Simulation summary

r2SCAN meta-GGA predicts that SrCu4Ag (Cmmm) has an imaginary dielectric function ε_2 (interband only) at 3 eV of 6.3 and an imaginary dielectric function ε_2 (interband only) at 5 eV of 3.8.
r2SCAN meta-GGA predicts that ScCu2Ga2 (P4/nmm) has an imaginary dielectric function ε_2 (interband only) at 0.5 eV of 46, an imaginary dielectric function ε_2 (interband only) at 0.75 eV of 43, an imaginary dielectric function ε_2 (interband only) at 1 eV of 29, an imaginary dielectric function ε_2 (interband only) at 1.25 eV of 21, an imaginary dielectric function ε_2 (interband only) at 1.5 eV of 14 and an imaginary dielectric function ε_2 (interband only) at 2 eV of 11.
r2SCAN meta-GGA predicts that Y2Rh3ZnSi4 (P-4m2) has an imaginary dielectric function ε_2 (interband only) at 0.5 eV of 81, an imaginary dielectric function ε_2 (interband only) at 0.75 eV of 50, an imaginary dielectric function ε_2 (interband only) at 1 eV of 33, an imaginary dielectric function ε_2 (interband only) at 1.25 eV of 22, an imaginary dielectric function ε_2 (interband only) at 1.5 eV of 16 and an imaginary dielectric function ε_2 (interband only) at 2 eV of 11.
r2SCAN meta-GGA gives BaMg2In (P4/nmm) an imaginary dielectric function ε_2 (interband only) at 0.5 eV of 22, an imaginary dielectric function ε_2 (interband only) at 0.75 eV of 34, an imaginary dielectric function ε_2 (interband only) at 1 eV of 40, an imaginary dielectric function ε_2 (interband only) at 1.25 eV of 28, an imaginary dielectric function ε_2 (interband only) at 1.5 eV of 29 and an imaginary dielectric function ε_2 (interband only) at 2 eV of 18.
r2SCAN meta-GGA predicts that Ta3V3C (Fd-3m) has an imaginary dielectric function ε_2 (interband only) at 0.5 eV of 81, an imaginary dielectric function ε_2 (interband only) at 0.75 eV of 60, an imaginary dielectric function ε_2 (interband only) at 1 eV of 55, an imaginary dielectric function ε_2 (interband only) at 1.25 eV of 31, an imaginary dielectric function ε_2 (interband only) at 1.5 eV of 30 and an imaginary dielectric function ε_2 (interband only) at 2 eV of 33.
r2SCAN meta-GGA predicts that L12 TiPt3 (Pm-3m) has an imaginary dielectric function ε_2 (interband only) at 0.5 eV of 18, an imaginary dielectric function ε_2 (interband only) at 0.75 eV of 33, an imaginary dielectric function ε_2 (interband only) at 1 eV of 39, an imaginary dielectric function ε_2 (interband only) at 1.25 eV of 30, an imaginary dielectric function ε_2 (interband only) at 1.5 eV of 28 and an imaginary dielectric function ε_2 (interband only) at 2 eV of 46.
r2SCAN meta-GGA gives Y3P2Se (P-3m1) an imaginary dielectric function ε_2 (interband only) at 3 eV of 6.6 and an imaginary dielectric function ε_2 (interband only) at 5 eV of 8.5.
r2SCAN meta-GGA predicts that V4Cr (R-3m) has an imaginary dielectric function ε_2 (interband only) at 0.5 eV of 99, an imaginary dielectric function ε_2 (interband only) at 0.75 eV of 49, an imaginary dielectric function ε_2 (interband only) at 1 eV of 36, an imaginary dielectric function ε_2 (interband only) at 1.25 eV of 29, an imaginary dielectric function ε_2 (interband only) at 1.5 eV of 24 and an imaginary dielectric function ε_2 (interband only) at 2 eV of 23.
r2SCAN meta-GGA predicts that CaAu2ZnGa (I-4m2) has an imaginary dielectric function ε_2 (interband only) at 0.5 eV of 77, an imaginary dielectric function ε_2 (interband only) at 0.75 eV of 38, an imaginary dielectric function ε_2 (interband only) at 1 eV of 39, an imaginary dielectric function ε_2 (interband only) at 1.25 eV of 24, an imaginary dielectric function ε_2 (interband only) at 1.5 eV of 18 and an imaginary dielectric function ε_2 (interband only) at 2 eV of 14.
r2SCAN meta-GGA gives Ti4RhGa3 (P4/mmm) an imaginary dielectric function ε_2 (interband only) at 0.5 eV of 56, an imaginary dielectric function ε_2 (interband only) at 0.75 eV of 50, an imaginary dielectric function ε_2 (interband only) at 1 eV of 39, an imaginary dielectric function ε_2 (interband only) at 1.25 eV of 34, an imaginary dielectric function ε_2 (interband only) at 1.5 eV of 31 and an imaginary dielectric function ε_2 (interband only) at 2 eV of 24.
r2SCAN meta-GGA gives MgNb4Pt5 (P4/mmm) an imaginary dielectric function ε_2 (interband only) at 3 eV of 16 and an imaginary dielectric function ε_2 (interband only) at 5 eV of 12.
r2SCAN meta-GGA predicts that Ag2ScSn3Se6 (C2/m) has an imaginary dielectric function ε_2 (interband only) at 3 eV of 18 and an imaginary dielectric function ε_2 (interband only) at 5 eV of 8.7.